Simulation summary

interstitial O near the interface of amorphous Al2O3 on amorphous InGaZn4O7, 2.3 Å into the amorphous Al2O3 from interface 2, bonded to 3 Al at charge 0, bonded to 3 Al at charge -2 / r2SCAN (remark: one site in one model; shallow levels aren't counted; the defect moves or rebonds away from this site) / stable charge with the Fermi level at the VBM of amorphous InGaZn4O7 0.00 e / stable charge with the Fermi level at the CBM of amorphous InGaZn4O7 -2 e